DFT results

crystal & symmetry & system & theory & remark & substitution energy [eV] \\
\hline
InAl2BP4 & No. 160 & gallium at the aluminum position (Ga_{Al}) (site 1 of 2), site fraction 1/8 & PET-OMat-S (machine-learned potential) & - & 0.44 \\
YNb2Pd9 & No. 139 & cobalt at the palladium position (Co_{Pd}) (site 1 of 4), site fraction 1/18 & optPBE-vdW & doubtful: it includes the strain energy of another functional's geometry & 1.75 \\
Ti4Co & No. 87 & iridium at the cobalt position (Ir_{Co}), site fraction 1/5 & AM05 & doubtful: it includes the strain energy of another functional's geometry & -1.33 \\
Ba3BiO & No. 221 & germanium at the bismuth position (Ge_{Bi}), site fraction 1/8 & PET-OMAD-S (machine-learned potential) & - & 1.07 \\